[GW (G₀W₀@PBE)] trigonal Mg₄S₂SeTe (space group P3m1), +1% biaxial strain in the (0001) plane: theoretical Eg^dir = 2.864 eV
[HSE] tetragonal BrCl₅Cs₂Sn (space group I4mm), on the lattice of Cs2GeCl5Br: theoretical Eg^dir = 3.682 eV
[LDA] triclinic C₃H₇PO₂ (space group P1̄), at 3 GPa: theoretical Eg^dir = 3.897 eV
[N12] triclinic C₁₆H₁₀ZnN₄O₂ (space group P1̄), at 2 GPa: theoretical Eg^dir = 2.426 eV
[HSE] rhombohedral AgF₂H (space group R3̄m), -1% biaxial strain in the (0001) plane: theoretical Eg^dir = 3.510 eV
[HSE] trigonal AlGaN₂ (aluminum gallium nitride) (space group P3m1), +2.4% uniaxial strain along [11-20]: theoretical Eg^dir = 3.635 eV, harmonic mean of the directional hole effective masses = 0.645 m0
[MS0] orthorhombic BaAu₂HfTe₄ (barium gold hafnium telluride) (space group I222): theoretical Eg^dir = 1.468 eV
[r²SCAN+D3(BJ)] InGa2Al3As6 (space group P3m1), +1.6% uniaxial strain along [11-20]: theoretical Eg^dir = 0.885 eV
[mBJ] rhombohedral InAlS₃ (indium aluminum sulfide) (space group R3c): theoretical Eg^dir = 2.868 eV
[r²SCAN50] monoclinic Hf₃PtS₂Se₆ (space group P2/m): theoretical Eg^dir = 3.151 eV
[GGA-PBEsol] tetragonal As₂Pd₄Sb₂Zr₃ (space group I4̄2m): theoretical Eg^dir = 1.023 eV
[DD-r²SCANH] Zn2SSe (space group I-42d): theoretical Eg^dir = 3.247 eV
[r²SCAN0] orthorhombic Nb₂O₅ (niobium oxide) (space group Pbam): theoretical Eg^dir = 5.068 eV [lab value: Nb2O5 (orthorhombic, Pbam): band gap = 3.5 eV]
[evGW0@PBEsol] triclinic HgGaBr₄ (mercury gallium bromide) (space group P1̄): theoretical Eg^dir = 4.468 eV
[LC-ωPBE] triclinic C₆H₈Al₂O₄ (space group P1̄): theoretical Eg^dir = 9.782 eV
[HSE] Sr3Sb2P (space group P-62m): theoretical Eg^dir = 1.440 eV
[HSE06+D3(BJ)] orthorhombic FI₃Si (space group Pnma), at 4.5 GPa: theoretical Eg^dir = 3.727 eV
[HSE] tetragonal Ga₅Al₂Sb₇ (gallium aluminum antimonide) (space group I4̄m2), +1.2% uniaxial strain along [001]: theoretical Eg^dir = 1.060 eV, energy relative to the unstrained structure = 0.908 meV atom⁻¹, σ_uniaxial (tensile > 0) = 0.802 GPa
[vdW-DF3-opt1] rhombohedral InSc₃N₄ (indium scandium nitride) (space group R3m), +3.6% biaxial strain in the (0001) plane: theoretical Eg^dir = 1.660 eV
[HSE] monoclinic Ag₄Ge₂S₄SeTe (space group Cm), -1% biaxial strain in the (001) plane: theoretical Eg^dir = 1.461 eV
[rev-vdW-DF2] orthorhombic C₂N₂ (space group Pbca), +2% biaxial strain in the (001) plane, other dimensions held: theoretical Eg^dir = 4.501 eV
[HSE] triclinic Cu₂HgS₂Se₂Sn (space group P1), at 4 GPa: theoretical Eg^dir = 0.537 eV
[DD-r²SCANH] trigonal NaAcFeH₆ (sodium actinium iron hydride) (space group P3m1): theoretical Eg^dir = 2.816 eV
[HSE] rhombohedral Cd₄HgS₂Te₃ (space group R3m): theoretical Eg^dir = 0.492 eV